DFT results

Task: estimate the HSE06 result for Li$_{5}$AgSb$_{2}$O$_{8}$ in P$\bar{4}$ (remark: doubtful).
Answer: hole conductivity effective mass (directional harmonic mean) 5.211 m_0

Task: estimate the PBEsol result for ZrSn$_{3}$S$_{6}$Se$_{2}$ in C2/m (remark: doubtful: the gap is so narrow that the bands may be inverted).
Answer: hole conductivity effective mass (directional harmonic mean) 0.685 m_0

Q: What does LDA give for ZnP$_{2}$ in P6$_{3}$/mmc?
A: The ΔH$_{f}$ is 0.06 eV atom⁻¹.
Measurements on ZnP2 (tetragonal, P41212) find a formation enthalpy of -0.3513 eV/atom (298 K).

Task: estimate the r2SCAN-L result for SnIn$_{2}$S$_{2}$Te$_{2}$ in R3m.
Answer: electronic density of states near the Fermi level (within about 0.2 eV) 0.265 states/eV per atom